* Cu4ThLi (111) (F-43m): RPBE (remark: on the Cu side of (111), C next to Th, H to Cu and Th) dissociative adsorption barrier of gas-phase CH4 (RPBE) 0.88 eV, RPBE transition-state energy for CH4 dissociation 0.88 eV, final-state energy EFS for CH4 dissociation (adjacent fragments, RPBE) 0.30 eV
* Mg4Ir7As6 (Im-3m), (111) surface: RPBE (remark: on (111), next to Ir) dissociative adsorption barrier of gas-phase CH4 (RPBE) 0.93 eV, RPBE transition-state energy for CH4 dissociation 0.93 eV